## bare TiSi2 (001) substrate (C54 phase), Si atom (in SiH2; bonded to 2 H, and to 2 Si and 2 Ti of the surface) of reacted SiH3Cl (split into SiH3 (on Si and Ti) and Cl (on Ti)), coverage 0.64 per nm²
PBEsol ΔSCF on r2SCAN+rVV10 geometries results
remark: not checked against measurements; the thin slab distorts; the surface is metastable, as it has a lower form; other products may be lower
Si 2p3/2 CLS (reference: Si bonded to 3 H and Cl in SiH3Cl gas, WF of the adsorbate-free surface added): -4.10 eV

## bare (-111) surface of monoclinic ZrO2, Si atom (bonded to 4 Cl, and to O of the surface) of intact adsorbed SiCl4, coverage 0.75 per nm²
PBEsol ΔSCF on r2SCAN+rVV10 geometries results
remark: not checked against measurements; at best metastable, as a reacted form is lower
Si 2p3/2 BE shift from Si with 4 bonded Cl neighbors in SiCl4 vapor: -2.07 eV

## pristine Cu2O(111), Si atom (in Cl2HSi; bonded to H and 2 Cl, and to O of the surface) of reacted SiHCl3 (split into Cl2HSi (on Cu and O) and Cl (on Cu)), coverage 0.81 per nm²
PBEsol ΔSCF on r2SCAN+rVV10 geometries results
remark: not checked against measurements; another termination may be more stable; the surface is metastable, as it has a lower form; includes a rearrangement of the slab; other products may be lower; less sure, as electrons probably drifted into a level that the hole pulls down
Si 2p3/2 core-level shift relative to Si bonded to H and 3 Cl in gas-phase SiHCl3: -1.50 eV

## pristine AlN(10-10), Si atom (in C6H16NSi; bonded to 2 H and N, and to N of the surface) of reacted SiH3(NiPr2) (split into C6H16NSi (on Al and N) and H (on Al)), coverage 1.08 per nm²
PBEsol ΔSCF on r2SCAN+rVV10 geometries results
remark: not checked against measurements; other products may be lower
ΔEB(Si 2p3/2) relative to gaseous SiH3(NiPr2) (reference Si bound to 3 H and N): 0.01 eV

## pristine InP(110), Si atom (in H2ISi; bonded to 2 H and I, and to P of the surface) of reacted SiH2I2 (split into H2ISi (on In and P) and I (on In)), coverage 0.68 per nm²
r2SCAN ΔSCF on r2SCAN+rVV10 geometries results
remark: not checked against measurements; other products may be lower
Si 2p3/2 binding energy minus that of Si coordinated by 2 H and 2 I in gas-phase SiH2I2: -1.78 eV
Si 2p3/2 core-level shift in the initial-state approximation, referenced to Si with 2 H and 2 I bonded neighbours in gaseous SiH2I2: 0.03 eV
electronic relaxation component of the Si 2p3/2 core-electron binding energy (CEBE) shift from Si coordinated by 2 H and 2 I in gas-phase SiH2I2: -1.81 eV

## pristine GaN(10-10), Si atom (bonded to 2 H and 2 I) of intact adsorbed SiH2I2, coverage 1.01 per nm²
HSE06 ΔSCF on r2SCAN+rVV10 geometries results
remark: not checked against measurements; at best metastable, as a reacted form is lower; less sure, as electrons probably drifted into a level that the hole pulls down
Si 2p3/2 binding energy minus that of Si coordinated by 2 H and 2 I in gas-phase SiH2I2: -0.42 eV

## bare Ta(110), Si atom (bonded to 4 Ta of the surface) of reacted Si2Cl6 (split into ClSi (on Ta), 5 × Cl (on Ta) and Si (on Ta)), coverage 0.81 per nm²
PBEsol ΔSCF on r2SCAN+rVV10 geometries results
remark: not checked against measurements; other products may be lower
Si 2p3/2 CLS (reference: Si bonded to 3 Cl and Si in Si2Cl6 gas, adsorbate-free surface WF added): -6.04 eV